DFT results

Formula, Space group, Functional, E_vac − E_CBM (semilocal DFT) [eV], Ionization potential (semilocal DFT) [eV]
magnesium indium selenide (110), "Imma, #74", r²SCAN+rVV10, 5.25, 6.04